DFT results

In the lab, unstrained HfSiO4 (phase not stated) shows an electronic permittivity of 3.8. GGA-PBEsol predicts that HfSiO4 (space group I41/amd) (+3% biaxial strain in the (001) plane, other dimensions held) has a softest optical mode frequency at q = 0 (negative if unstable) of 144.4 cm-1, a mean electronic dielectric constant ε∞ of 3.989, an isotropically averaged refractive index n(λ → ∞) of 1.997 and a ne − no of 0.082.
PET-OMat-S (machine-learned potential) gives Zn3Zr4Ti (space group P4/mmm, #123) a bulk modulus K of 96 GPa.
GGA-PBEsol gives L12 TiAl3 (space group Pm-3m) (+1% uniaxial strain along [110], other dimensions held) (remark: without LO-TO splitting) a top zone-centre optical mode of 349 cm-1.
GGA-PBEsol gives ordered SrMg0.5Zn0.5 (space group R3m, #160) a θD from elastic constants of 124.9 K.
GGA-PBEsol gives CuRu3Si2 (space group P4/mmm, #123) (remark: without LO-TO splitting) a top zone-centre optical mode of 388 cm-1.
AM05 gives B4N2AsP (space group Pm) (at 1.5 GPa) a mean density of states in a window of roughly ±0.2 eV centred on EF of 0.041 states/eV per atom.
GGA-PBEsol predicts that Sn4GeSi3 (space group R3m) (+2.25% shear strain between [1-100] and [0001]) (remark: without LO-TO splitting) has a top zone-centre optical mode of 432 cm-1.
AM05 predicts that Hf4CN3 (space group Pmmm, #47) has a mean density of states in a window of roughly ±0.2 eV centred on EF of 0.280 states/eV per atom.
r2SCAN meta-GGA gives Al3Ga2InP6 (space group P-4m2, #115) (under 1 GPa pressure) a length of lattice vector a of 3.897 Å, a length of lattice vector c of 16.56 Å, a ρ of 3.441 g/cc, a mean nearest-neighbor separation of 2.374 Å, a shortest Ga–neighbor distance in the first coordination shell of 2.369 Å and a longest Ga bond length in the first coordination shell of 2.369 Å.
LDA (VWN) gives TiZr2N (space group Immm, #71) a mean density of states in a window of roughly ±0.2 eV centred on EF of 0.817 states/eV per atom and a Fermi-surface average of vF of 2.807 10⁵ m/s.
GGA-PBEsol gives Mg2CaSb2 (space group P-3m1, #164) (ε_[11-20] = +1.5%, uniaxial) a strain energy of 1.287 meV per atom and an axial stress under uniaxial loading (tensile positive) of 1.000 GPa.
MACE-MPA-0 (machine-learned potential) predicts that FeBi3O (space group Pm-3m, #221) (remark: not the ground state) has a cell volume per atom of 25.0 Å^3/atom.
r2SCAN meta-GGA predicts that Ga3NP2 (space group Imm2, #44) (+0.8% equibiaxial strain in (001)) has a strain energy of 1.101 meV per atom and an average of the two in-plane principal stresses (tension taken as positive) of 1.340 GPa.
SevenNet-l3i5 (machine-learned potential) gives AlGa2PtLa (space group Imm2, #44) (remark: without LO-TO splitting) a top zone-centre optical mode of 305 cm-1.
r²SCAN+SOC gives Ru4CaSr3P4 (space group I4mm, #107) (remark: doubtful: it includes the strain energy of another functional's geometry) an energy of mixing ΔE_mix (reference states: SrRuP and CaRuP, both in space group P4/nmm) of -0.319 meV per atom.
evGW0@r²SCAN predicts that CdScCsBr6 (space group P312, #149) has a calculated bandgap of 6.31 eV.